Computed values

crystal	symmetry	case	theory	atomic volume [Å3/atom]
monoclinic Sn3SiGe4	Cm, #8	+0.5% biaxial strain in the (001) plane	WC	27.4